Relaxed structures from a DFT study of C on Si's site near the interface of nitrided SiO2 on the polar faces of 4H-SiC

They can include metastable forms and reference structures, such as a clean host or a free molecule. Learned potentials proposed many of the starting structures, and made any amorphous part.

A periodic cell (C84H3N13O62Si121, charge -2), relaxed in r2SCAN:
283
Lattice="11.0972 0 0 -0.4268 11.089 0 -0.4669 -0.38 26.8402" pbc="T T T"
C 8.001 0.682 0.583
C 2.045 2.035 0.735
C 3.329 7.281 0.732
C 0.239 7.918 0.666
C 6.359 6.515 0.78
N 5.017 1.365 0.931
C 10.133 2.896 0.856
C 1.236 5.021 0.884
N 8.401 8.773 0.9
N 5.458 9.567 0.948
N 10.564 10.949 0.9
N 7.114 3.604 0.972
N 4.214 4.27 0.982
N 9.271 5.807 1.019
N 2.475 10.232 0.96
Si 5.071 7.86 1.344
Si 10.092 9.249 1.345
Si 1.582 0.294 1.387
Si 9.74 1.065 1.398
Si 6.688 1.901 1.377
Si 3.774 2.573 1.383
Si 5.864 4.77 1.449
Si 2.964 5.499 1.445
Si 8.078 7.078 1.424
Si 2.011 8.531 1.359
Si 7.174 10.003 1.354
Si 4.165 10.75 1.413
Si 0.771 3.296 1.462
Si 8.79 4.121 1.474
Si -0.133 6.235 1.482
C 10.305 9.076 3.119
C 6.679 1.892 3.245
C 5.066 7.798 3.244
C 1.592 0.35 3.266
C 9.598 1.017 3.306
C 3.71 2.586 3.276
C 0.728 3.268 3.321
C 8.824 4.066 3.332
C 5.869 4.839 3.315
C 2.907 5.546 3.311
C -0.083 6.217 3.33
C 8.014 7.051 3.292
C 2.081 8.47 3.251
C 7.249 10.125 3.285
C 4.168 10.748 3.289
Si 0.731 9.688 3.827
Si 6.349 0.179 3.918
Si 3.289 0.855 3.899
Si 0.254 1.515 3.896
Si 8.377 2.278 3.928
Si 5.421 3.103 3.9
Si 2.443 3.807 3.919
Si 10.545 4.52 3.927
Si 7.579 5.334 3.926
Si 4.612 6.079 3.914
Si 1.612 6.774 3.901
Si 9.748 7.541 3.856
Si 6.798 8.353 3.878
Si 3.76 9.015 3.879
C 8.302 11.016 4.096
C 8.728 10.596 5.577
C 0.731 9.743 5.747
C 6.241 0.168 5.813
C 3.275 0.885 5.801
C 0.283 1.604 5.794
C 8.389 2.394 5.815
C 5.42 3.113 5.8
C 2.439 3.84 5.808
C 10.544 4.572 5.815
C 7.553 5.347 5.815
C 4.581 6.078 5.806
C 1.591 6.796 5.802
C 9.69 7.544 5.763
C 6.707 8.308 5.789
C 3.717 9.017 5.792
Si 10.072 9.311 6.257
Si 1.566 0.369 6.381
Si 9.651 1.138 6.377
Si 6.696 1.879 6.421
Si 3.719 2.609 6.408
Si 0.724 3.334 6.4
Si 8.824 4.107 6.407
Si 5.851 4.84 6.418
Si 2.873 5.573 6.407
Si -0.134 6.32 6.387
Si 7.989 7.074 6.399
Si 5.004 7.803 6.41
Si 1.999 8.527 6.4
Si 7.11 10.046 6.388
Si 4.126 10.746 6.414
C 10.091 9.295 8.242
C 1.574 0.376 8.279
C 9.675 1.12 8.273
C 6.693 1.883 8.324
C 3.724 2.618 8.299
C 0.728 3.349 8.296
C 8.82 4.11 8.293
C 5.842 4.838 8.319
C 2.872 5.575 8.298
C -0.141 6.326 8.281
C 7.979 7.063 8.311
C 4.989 7.793 8.316
C 1.997 8.527 8.316
C 7.119 10.018 8.301
C 4.127 10.743 8.325
Si -0.133 -0.094 8.904
Si 7.976 0.647 8.927
Si 4.987 1.381 8.939
Si 2.024 2.089 8.88
Si 10.083 2.853 8.859
Si 7.125 3.611 8.935
Si 4.138 4.342 8.942
Si 1.154 5.112 8.879
Si 9.262 5.825 8.923
Si 6.27 6.565 8.935
Si 3.279 7.296 8.943
Si 0.269 8.053 8.905
Si 8.408 8.796 8.911
Si 5.414 9.513 8.937
Si 2.418 10.249 8.945
C 10.078 2.85 10.72
C -0.119 -0.083 10.832
C 7.979 0.65 10.837
C 4.984 1.382 10.845
C 2.037 2.082 10.752
C 7.13 3.614 10.841
C 1.157 5.122 10.752
C 9.265 5.818 10.838
C 6.269 6.561 10.844
C 0.268 8.039 10.844
C 8.409 8.796 10.826
C 4.14 4.343 10.863
C 3.272 7.287 10.864
C 5.407 9.5 10.851
C 2.415 10.243 10.869
Si 0.724 3.35 11.147
Si 9.702 1.157 11.429
Si 6.693 1.888 11.441
Si 8.859 4.08 11.434
Si 7.985 7.066 11.43
Si 7.114 10.014 11.447
Si 1.579 0.408 11.49
Si 3.696 2.614 11.461
Si 5.858 4.839 11.477
Si 2.837 5.557 11.483
Si -0.128 6.298 11.473
Si 4.979 7.767 11.487
Si 1.973 8.511 11.476
Si 10.11 9.297 11.462
Si 4.131 10.74 11.459
C 0.728 3.344 12.877
C 9.72 1.185 13.34
C 6.678 1.897 13.319
C 7.993 7.074 13.305
C 7.106 10.022 13.345
C 3.682 2.625 13.381
C 8.895 4.065 13.366
C 5.898 4.846 13.404
C 2.819 5.518 13.434
C -0.134 6.27 13.445
C 4.962 7.736 13.422
C 1.96 8.5 13.374
C 10.107 9.327 13.387
C 4.13 10.726 13.359
C 1.584 0.431 13.499
Si 6.25 0.171 13.945
Si 0.352 1.853 13.9
Si 8.401 2.372 13.931
Si 2.206 3.751 13.892
Si -0.38 4.399 13.899
Si 7.657 5.346 13.926
Si 3.677 8.997 13.929
Si 8.8 10.567 13.944
Si 3.326 0.901 14.009
Si 5.416 3.14 13.992
Si 9.672 7.598 13.954
Si 6.693 8.278 13.972
Si 4.545 5.976 14.061
Si 1.561 6.748 14.08
Si 0.711 9.76 14.069
C 0.728 3.317 15.2
O 7.947 5.47 15.547
H 6.708 8.271 15.455
O 3.632 0.978 15.642
O 8.383 2.199 15.577
O 3.483 8.956 15.559
O 8.553 10.745 15.587
N 6.297 0.415 15.697
O 4.543 5.686 15.711
N 9.506 7.791 15.675
N 5.371 3.11 15.761
N 0.733 9.446 15.827
N 1.628 6.812 15.869
Si 7.92 0.758 16.197
Si 5.054 1.47 16.296
H 0.712 3.293 16.289
Si 2.13 8.454 16.296
Si 8.986 6.337 16.433
Si 5.011 4.5 16.739
O 10.354 5.46 16.714
Si -0.622 8.79 16.703
Si 0.61 6.272 17.182
O 6.131 5.174 17.716
O 0.028 7.699 17.734
O 7.916 0.857 17.781
O 8.228 6.786 17.761
O 2.589 8.444 17.828
O 9.762 9.7 17.84
O 4.91 1.514 17.917
O 3.93 3.933 17.857
Si 6.888 6.342 18.533
O 1.165 5.664 18.604
O 5.965 7.664 18.712
O 0.297 0.65 18.835
Si 4.011 2.585 18.771
O 2.524 1.991 18.986
Si 10.022 10.472 19.232
Si 7.63 0.38 19.288
O 6.041 10.329 19.343
Si 2.474 8.855 19.37
O 2.091 10.426 19.402
Si 1.731 0.742 19.592
O 9.015 -0.238 19.802
Si 5.547 8.826 19.766
O 7.455 5.78 19.93
Si 0.694 6.366 20.034
O 3.954 8.766 20.001
O 7.422 1.732 20.142
O 10.152 6.2 20.125
O 1.437 7.832 20.096
O 4.646 2.78 20.234
O -0.364 9.81 20.568
Si 8.815 5.504 20.769
O 8.942 3.875 20.887
O 1.412 0.869 21.187
O 6.234 8.427 21.162
Si 7.931 2.69 21.363
O 1.217 5.633 21.381
Si 5.147 2.586 21.761
O 6.56 3.372 21.912
Si 0.218 10.668 21.851
O 5.48 1.048 22.167
O 8.567 6.139 22.217
O 7.62 10.383 22.168
O 8.653 1.8 22.505
Si 6.619 9.175 22.532
O 10.529 0.026 22.789
O 3.997 3.073 22.762
O 1.283 9.9 22.795
Si 8.97 0.295 23.033
Si 1.285 5.739 22.999
O 5.323 9.79 23.26
O 1.867 4.34 23.52
Si 7.747 6.575 23.525
O 2.277 6.916 23.47
O 7.339 8.125 23.477
Si 5.304 0.22 23.558
O 6.43 5.651 23.685
O -0.137 6.005 23.691
O 3.735 0.217 23.849
Si 3.2 3.624 24.054
Si 2.059 10.346 24.166
O 8.613 -0.041 24.584
O 4.588 7.275 24.55
O 6.158 0.837 24.798
O 4.226 4.639 24.776
Si 5.303 5.843 24.826
O 8.668 6.499 24.821
Si 3.006 7.502 24.786
O 2.615 9.046 24.915
O 1.524 0.112 25.122
O 2.647 2.504 25.07
Si 10.151 5.978 25.109
O -0.05 2.113 25.237
O 8.29 2.307 25.365
O 9.974 4.403 25.476
Si 7.616 0.814 25.57
Si 1.43 1.622 25.719
Si 9.739 2.852 25.881
O 2.64 6.685 26.134
O -0.187 7.046 26.08
O 6.104 5.92 26.208
H 0.819 4.63 26.634

A periodic cell (C84H3N13O62Si121, charge -1, net moment 1 μB), relaxed in r2SCAN:
283
Lattice="11.0972 0 0 -0.4268 11.089 0 -0.4669 -0.38 26.8402" pbc="T T T"
C 7.995 0.689 0.577
C 2.041 2.041 0.732
C 3.321 7.286 0.723
C 0.23 7.925 0.663
C 6.356 6.516 0.774
N 5.017 1.372 0.939
C 10.13 2.898 0.855
C 1.232 5.028 0.882
N 8.39 8.783 0.918
N 10.555 10.96 0.92
N 7.107 3.604 0.981
N 4.21 4.274 0.982
N 9.264 5.813 1.019
N 5.46 9.575 0.955
N 2.472 10.24 0.959
Si 5.065 7.859 1.331
Si 10.087 9.255 1.347
Si 7.17 10.02 1.341
Si 1.581 0.305 1.383
Si 9.724 1.072 1.386
Si 6.688 1.901 1.373
Si 3.768 2.58 1.378
Si 5.857 4.775 1.446
Si 2.96 5.504 1.441
Si 8.069 7.08 1.422
Si 2.008 8.536 1.352
Si 4.158 10.754 1.398
Si 0.77 3.302 1.455
Si 8.788 4.129 1.456
Si -0.137 6.24 1.477
C 10.285 9.096 3.134
C 5.062 7.799 3.236
C 2.067 8.475 3.246
C 1.584 0.355 3.263
C 9.575 0.998 3.331
C 6.693 1.88 3.261
C 3.711 2.587 3.273
C 0.726 3.272 3.316
C 8.833 4.082 3.318
C 5.868 4.837 3.313
C 2.904 5.55 3.308
C -0.087 6.229 3.326
C 8.01 7.059 3.29
C 7.267 10.147 3.311
C 4.154 10.74 3.277
Si 0.729 9.693 3.836
Si 6.282 0.171 3.907
Si 3.281 0.863 3.902
Si 0.261 1.525 3.909
Si 8.384 2.353 3.915
Si 5.419 3.104 3.908
Si 2.444 3.81 3.921
Si 10.556 4.533 3.928
Si 7.571 5.342 3.929
Si 4.608 6.077 3.915
Si 1.61 6.777 3.903
Si 9.743 7.542 3.865
Si 6.787 8.345 3.89
Si 3.748 9.005 3.879
C 8.508 10.815 4.015
C 8.756 10.569 5.57
C 6.248 0.167 5.802
C 3.278 0.884 5.798
C 0.289 1.606 5.796
C 8.389 2.386 5.803
C 5.421 3.111 5.8
C 2.44 3.84 5.806
C 10.544 4.572 5.811
C 7.554 5.343 5.812
C 4.581 6.076 5.804
C 1.59 6.796 5.8
C 9.689 7.544 5.768
C 6.704 8.302 5.79
C 3.716 9.016 5.788
C 0.73 9.743 5.751
Si 10.085 9.298 6.285
Si 1.57 0.368 6.39
Si 9.661 1.133 6.369
Si 6.693 1.881 6.426
Si 3.719 2.609 6.413
Si 0.728 3.338 6.407
Si 8.826 4.106 6.41
Si 5.85 4.84 6.423
Si 2.873 5.572 6.411
Si -0.132 6.319 6.394
Si 7.988 7.069 6.409
Si 5 7.799 6.417
Si 2.001 8.524 6.407
Si 7.113 10.035 6.381
Si 4.127 10.744 6.418
C 10.092 9.293 8.242
C 1.577 0.375 8.279
C 9.674 1.114 8.261
C 6.695 1.881 8.319
C 3.725 2.616 8.297
C 0.729 3.348 8.294
C 8.821 4.106 8.288
C 5.843 4.836 8.317
C 2.873 5.574 8.297
C -0.14 6.323 8.28
C 7.979 7.06 8.311
C 4.989 7.792 8.314
C 1.998 8.526 8.315
C 7.124 10.017 8.289
C 4.13 10.742 8.319
Si -0.13 -0.094 8.909
Si 7.978 0.645 8.928
Si 4.988 1.38 8.942
Si 2.026 2.089 8.884
Si 10.085 2.849 8.858
Si 7.125 3.609 8.939
Si 4.138 4.341 8.947
Si 1.156 5.111 8.884
Si 9.263 5.822 8.927
Si 6.27 6.562 8.941
Si 3.28 7.294 8.949
Si 0.273 8.048 8.913
Si 8.408 8.793 8.915
Si 5.416 9.511 8.937
Si 2.42 10.247 8.949
C 10.079 2.847 10.715
C -0.118 -0.085 10.829
C 7.981 0.648 10.832
C 4.985 1.38 10.841
C 2.038 2.081 10.751
C 7.131 3.612 10.838
C 1.158 5.121 10.752
C 9.266 5.815 10.836
C 6.27 6.559 10.843
C 0.268 8.038 10.842
C 8.409 8.795 10.823
C 5.41 9.499 10.846
C 4.141 4.342 10.862
C 3.272 7.285 10.863
C 2.417 10.242 10.867
Si 0.725 3.348 11.149
Si 9.703 1.155 11.431
Si 6.694 1.886 11.443
Si 8.86 4.077 11.437
Si 7.986 7.064 11.432
Si 7.115 10.013 11.449
Si 1.581 0.406 11.494
Si 3.697 2.613 11.464
Si 5.859 4.837 11.481
Si 2.838 5.555 11.488
Si -0.127 6.295 11.478
Si 4.98 7.766 11.49
Si 1.974 8.51 11.479
Si 10.111 9.296 11.466
Si 4.134 10.739 11.461
C 0.728 3.342 12.877
C 9.72 1.183 13.337
C 6.679 1.896 13.317
C 7.993 7.072 13.303
C 7.106 10.021 13.342
C 3.682 2.623 13.379
C 8.896 4.062 13.363
C 5.899 4.844 13.402
C 2.819 5.517 13.433
C -0.133 6.269 13.443
C 4.962 7.735 13.42
C 1.96 8.499 13.372
C 10.107 9.325 13.385
C 4.131 10.724 13.356
C 1.585 0.429 13.496
Si 6.251 0.17 13.947
Si 0.352 1.852 13.9
Si 8.402 2.37 13.931
Si 2.207 3.749 13.893
Si -0.379 4.398 13.901
Si 7.658 5.345 13.927
Si 3.677 8.996 13.93
Si 8.8 10.565 13.945
Si 3.328 0.899 14.01
Si 5.417 3.139 13.994
Si 9.672 7.598 13.957
Si 6.694 8.277 13.972
Si 4.546 5.975 14.062
Si 1.562 6.747 14.083
Si 0.711 9.758 14.07
C 0.729 3.314 15.199
O 7.949 5.469 15.545
H 6.708 8.27 15.454
O 3.634 0.977 15.639
O 8.385 2.197 15.575
O 3.482 8.957 15.557
O 8.553 10.745 15.585
N 6.298 0.414 15.696
O 4.545 5.685 15.708
N 9.504 7.791 15.674
N 5.372 3.11 15.76
N 0.732 9.445 15.825
N 1.631 6.812 15.867
Si 7.92 0.757 16.199
Si 5.054 1.469 16.298
H 0.713 3.289 16.288
Si 2.13 8.455 16.298
Si 8.987 6.335 16.434
Si 5.012 4.5 16.74
O 10.358 5.458 16.706
Si -0.624 8.789 16.704
Si 0.612 6.27 17.181
O 6.132 5.174 17.715
O 0.029 7.697 17.731
O 7.916 0.858 17.782
O 8.231 6.781 17.763
O 2.589 8.445 17.828
O 9.76 9.7 17.839
O 4.909 1.515 17.917
O 3.928 3.933 17.854
Si 6.888 6.342 18.533
O 1.166 5.663 18.603
O 5.968 7.665 18.71
O 0.299 0.647 18.836
Si 4.009 2.587 18.771
O 2.524 1.992 18.99
Si 10.021 10.472 19.232
Si 7.63 0.38 19.29
O 6.042 10.329 19.346
Si 2.476 8.855 19.372
O 2.093 10.426 19.407
Si 1.732 0.741 19.593
O 9.016 -0.235 19.805
Si 5.547 8.825 19.763
O 7.453 5.782 19.932
Si 0.694 6.367 20.031
O 3.956 8.763 20.002
O 7.42 1.732 20.145
O 10.153 6.201 20.124
O 1.438 7.832 20.097
O 4.646 2.787 20.233
O -0.367 9.806 20.569
Si 8.817 5.505 20.765
O 8.944 3.877 20.888
O 1.411 0.866 21.19
O 6.233 8.425 21.163
Si 7.932 2.692 21.361
O 1.215 5.634 21.382
Si 5.148 2.59 21.758
Si 0.216 10.665 21.847
O 6.562 3.371 21.918
O 5.473 1.05 22.166
O 8.57 6.139 22.217
O 7.614 10.388 22.171
O 8.656 1.805 22.509
Si 6.616 9.177 22.529
O 10.53 0.022 22.793
O 4.001 3.078 22.765
O 1.278 9.896 22.799
Si 8.972 0.298 23.026
Si 1.29 5.741 22.995
O 5.321 9.79 23.264
O 1.862 4.341 23.526
Si 7.744 6.58 23.516
O 2.294 6.911 23.466
O 7.338 8.131 23.479
Si 5.297 0.22 23.551
O 6.423 5.66 23.681
O -0.126 6.019 23.702
O 3.731 0.215 23.858
Si 3.201 3.629 24.05
Si 2.053 10.343 24.164
O 8.616 -0.028 24.584
O 4.591 7.285 24.596
O 6.149 0.841 24.798
O 4.22 4.646 24.782
Si 5.303 5.843 24.827
O 8.661 6.498 24.82
Si 3.003 7.503 24.787
O 2.604 9.045 24.925
O 1.522 0.111 25.129
O 2.649 2.51 25.075
Si 10.146 5.987 25.103
O -0.052 2.116 25.237
O 8.28 2.322 25.372
O 9.977 4.413 25.489
Si 7.609 0.825 25.552
Si 1.431 1.626 25.708
Si 9.738 2.858 25.871
O 2.613 6.685 26.135
O -0.209 7.063 26.088
O 6.116 5.899 26.21
H 0.814 4.638 26.632

A periodic cell (C84H3N13O62Si121, charge -1, net moment 1 μB), relaxed in r2SCAN:
283
Lattice="11.0972 0 0 -0.4268 11.089 0 -0.4669 -0.38 26.8402" pbc="T T T"
C 7.988 0.7 0.511
C 2.032 2.06 0.714
C 3.292 7.29 0.711
C 0.213 7.946 0.681
C 10.129 2.927 0.79
C 6.34 6.511 0.761
N 8.38 8.76 0.832
N 10.569 10.968 0.843
N 5.01 1.376 0.922
C 1.212 5.055 0.877
N 5.42 9.563 0.866
N 2.464 10.248 0.943
N 7.096 3.603 0.968
N 4.193 4.284 0.975
N 9.252 5.81 1.006
Si 7.135 10.002 1.229
Si 9.733 1.101 1.283
Si 6.688 1.895 1.349
Si 5.037 7.858 1.295
Si 1.989 8.554 1.339
Si 10.032 9.303 1.272
Si 1.583 0.319 1.354
Si 3.762 2.586 1.367
Si 0.757 3.323 1.432
Si 8.781 4.12 1.435
Si 5.845 4.772 1.441
Si 2.942 5.514 1.436
Si 8.054 7.07 1.395
Si 4.156 10.753 1.369
Si -0.163 6.256 1.474
C 7.322 10.076 3.147
C 1.588 0.377 3.245
C 9.642 0.937 3.18
C 6.715 1.85 3.239
C 5.011 7.799 3.206
C 1.948 8.516 3.233
C 9.977 9.384 3.191
C 3.714 2.588 3.261
C 0.715 3.31 3.295
C 8.84 4.041 3.299
C 5.858 4.825 3.304
C 2.876 5.568 3.301
C -0.142 6.327 3.321
C 7.98 7.046 3.273
C 8.839 10.489 3.326
C 4.188 10.725 3.252
Si 6.359 0.125 3.882
Si 3.304 0.86 3.894
Si 0.261 1.544 3.889
Si 8.423 2.271 3.893
Si 5.433 3.082 3.902
Si 2.441 3.816 3.916
Si 10.536 4.568 3.924
Si 7.565 5.31 3.923
Si 4.592 6.071 3.91
Si 1.575 6.799 3.911
Si 9.653 7.611 3.913
Si 6.756 8.336 3.866
Si 3.702 9.016 3.867
Si 0.648 9.771 3.88
C 6.289 0.129 5.785
C 3.292 0.867 5.789
C 0.293 1.597 5.782
C 8.419 2.336 5.788
C 5.436 3.088 5.792
C 2.445 3.83 5.799
C 10.549 4.57 5.803
C 7.562 5.32 5.805
C 4.582 6.063 5.796
C 1.585 6.792 5.801
C 9.685 7.546 5.799
C 6.702 8.287 5.775
C 3.708 9.002 5.775
C 0.714 9.737 5.778
C 8.834 10.474 5.904
Si 1.574 0.365 6.397
Si 9.68 1.06 6.405
Si 6.717 1.848 6.414
Si 3.728 2.595 6.408
Si 0.728 3.324 6.403
Si 8.835 4.07 6.402
Si 5.856 4.821 6.418
Si 2.874 5.563 6.411
Si -0.136 6.312 6.407
Si 7.982 7.056 6.416
Si 5.003 7.789 6.412
Si 1.998 8.519 6.417
Si 10.082 9.288 6.423
Si 7.175 10.007 6.417
Si 4.153 10.727 6.407
C 1.584 0.364 8.285
C 9.695 1.121 8.307
C 6.709 1.86 8.312
C 3.733 2.601 8.293
C 0.736 3.336 8.293
C 8.829 4.088 8.283
C 5.85 4.821 8.313
C 2.878 5.561 8.296
C -0.132 6.308 8.292
C 7.982 7.046 8.317
C 4.993 7.778 8.313
C 2.006 8.51 8.324
C 10.132 9.248 8.339
C 7.11 9.989 8.335
C 4.14 10.725 8.314
Si -0.121 -0.107 8.94
Si 7.992 0.623 8.94
Si 5 1.363 8.937
Si 2.032 2.077 8.887
Si 10.094 2.838 8.879
Si 7.134 3.59 8.934
Si 4.145 4.326 8.944
Si 1.163 5.093 8.888
Si 9.268 5.806 8.931
Si 6.274 6.549 8.942
Si 8.414 8.778 8.946
Si 3.289 7.28 8.952
Si 0.293 8.021 8.961
Si 5.42 9.495 8.957
Si 2.429 10.235 8.952
C 10.089 2.844 10.734
C 7.989 0.635 10.847
C 4.993 1.365 10.841
C 2.045 2.07 10.756
C 7.14 3.598 10.837
C 1.167 5.106 10.757
C 9.273 5.803 10.842
C 6.276 6.546 10.846
C 8.415 8.779 10.849
C -0.107 -0.095 10.855
C 4.148 4.328 10.861
C 3.281 7.27 10.869
C 0.285 8.014 10.878
C 5.408 9.483 10.864
C 2.423 10.229 10.873
Si 0.734 3.336 11.162
Si 9.71 1.147 11.443
Si 6.702 1.873 11.447
Si 8.867 4.068 11.445
Si 7.991 7.05 11.443
Si 1.59 0.395 11.506
Si 3.705 2.6 11.465
Si 5.867 4.823 11.48
Si 2.846 5.541 11.491
Si -0.119 6.276 11.493
Si 4.986 7.752 11.499
Si 1.987 8.495 11.495
Si 10.121 9.28 11.482
Si 7.119 10 11.461
Si 4.138 10.726 11.47
C 0.739 3.33 12.889
C 9.727 1.173 13.349
C 6.685 1.886 13.321
C 7.999 7.058 13.314
C 3.69 2.612 13.382
C 8.902 4.053 13.371
C 5.905 4.834 13.402
C 2.827 5.505 13.438
C 4.97 7.724 13.428
C 1.971 8.488 13.387
C 10.115 9.313 13.4
C 7.111 10.01 13.356
C 4.137 10.715 13.367
C 1.594 0.419 13.508
C -0.127 6.253 13.457
Si 0.36 1.84 13.911
Si 8.408 2.361 13.935
Si 2.216 3.738 13.902
Si -0.372 4.384 13.912
Si 7.663 5.332 13.935
Si 3.687 8.986 13.941
Si 6.256 0.161 13.955
Si 3.335 0.89 14.018
Si 5.424 3.129 13.995
Si 9.678 7.584 13.965
Si 6.7 8.265 13.982
Si 8.806 10.555 13.955
Si 4.553 5.966 14.061
Si 1.569 6.734 14.09
Si 0.72 9.747 14.08
C 0.738 3.303 15.211
H 6.712 8.255 15.464
O 3.639 0.974 15.649
O 8.389 2.195 15.579
O 7.949 5.455 15.555
O 3.493 8.946 15.569
O 8.557 10.74 15.596
N 6.302 0.411 15.704
O 4.554 5.687 15.708
N 9.509 7.778 15.682
N 5.378 3.107 15.762
N 0.74 9.434 15.836
N 1.634 6.8 15.876
Si 7.925 0.756 16.201
Si 5.06 1.469 16.302
H 0.722 3.278 16.3
Si 2.137 8.442 16.303
Si 8.987 6.325 16.441
Si 5.013 4.5 16.736
O 10.357 5.449 16.722
Si -0.62 8.78 16.709
Si 0.613 6.263 17.188
O 6.124 5.171 17.725
O 0.031 7.691 17.741
O 7.92 0.87 17.782
O 3.913 3.939 17.835
O 8.225 6.779 17.765
O 2.595 8.427 17.834
O 9.755 9.691 17.838
O 4.911 1.524 17.923
Si 6.875 6.35 18.529
O 1.164 5.661 18.616
O 5.953 7.675 18.696
O 0.288 0.652 18.825
Si 3.998 2.599 18.757
O 2.517 1.995 18.974
Si 10.012 10.476 19.222
Si 7.623 0.389 19.284
O 6.035 10.339 19.335
Si 2.471 8.858 19.369
O 2.082 10.428 19.385
Si 1.725 0.745 19.574
O 9.01 -0.225 19.801
Si 5.539 8.836 19.75
O 7.434 5.811 19.94
Si 0.684 6.38 20.032
O 3.95 8.779 20.007
O 7.404 1.742 20.138
O 10.142 6.22 20.123
O 1.434 7.842 20.104
O 4.627 2.827 20.22
O -0.374 9.811 20.559
Si 8.804 5.525 20.757
O 8.926 3.896 20.866
O 6.232 8.438 21.148
O 1.411 0.87 21.173
Si 7.917 2.712 21.343
O 1.196 5.653 21.391
Si 5.126 2.62 21.741
Si 0.209 10.674 21.83
O 6.548 3.386 21.91
O 5.433 1.072 22.133
O 8.566 6.144 22.219
O 7.597 10.419 22.15
O 8.654 1.831 22.487
Si 6.607 9.202 22.507
O 10.522 0.039 22.772
O 3.982 3.118 22.75
O 1.264 9.904 22.789
Si 8.966 0.324 22.998
Si 1.288 5.779 22.998
O 5.308 9.813 23.241
Si 5.279 0.243 23.519
O 1.829 4.369 23.541
Si 7.726 6.606 23.499
O 2.333 6.923 23.451
O 7.336 8.162 23.46
O 6.392 5.703 23.662
O -0.112 6.117 23.717
O 3.716 0.23 23.846
Si 3.181 3.659 24.038
Si 2.038 10.361 24.151
O 8.61 0.006 24.557
O 6.139 0.885 24.749
O 4.586 7.317 24.669
O 4.195 4.681 24.772
Si 5.292 5.863 24.828
O 8.634 6.522 24.81
Si 2.991 7.525 24.793
O 2.582 9.064 24.919
O 1.508 0.133 25.113
O 2.648 2.528 25.061
Si 10.127 6.042 25.094
O -0.051 2.154 25.199
O 8.276 2.367 25.325
O 9.989 4.46 25.449
Si 7.596 0.871 25.504
Si 1.423 1.65 25.685
Si 9.737 2.904 25.82
O 2.539 6.71 26.125
O -0.279 7.137 26.103
O 6.12 5.868 26.204
H 0.785 4.683 26.627
